First-principles data

| formula | system | functional | remark | quadrupolar coupling constant χ of oxygen-17 [MHz] | asymmetry parameter of the electric-field-gradient (EFG) tensor |
|---|---|---|---|---|---|
| hafnon (HfSiO4) | point defect B_Si, charge +1, spin 1, about C2v symmetry, nucleus: O with 1 Si at 1.63 Å and 2 Hf at 2.07 to 2.39 Å, 2.82 Å from the atom with the most spin, mean of 2 alike | hybrid DFT (HSE06) | a lower, rearranged state exists; the sign means little, as η is near 1 | 2.81 | 0.91 |
| corundum (Al2O3) | point defect Sb_Al, charge +1, spin 1/2, about C3 symmetry, nucleus: O with 4 Al at 1.84 to 2.00 Å, 4.2 Å from the atom with the most spin, mean of 3 alike | hybrid DFT (HSE06) | this charge is never the stable one; the sign means little, as η is near 1 | 2.13 | 0.93 |